DFT results

orthorhombic Ti2NiN (Cmcm, no. 63) by r²SCAN => resistivity–mean free path product along the worst axis 12.5 ×10⁻¹⁶ Ω m²